Task: estimate the DFT (r2SCAN) result for the (110) surface of CuInTe2 [I-42d].
Answer: ionization energy 4.83 eV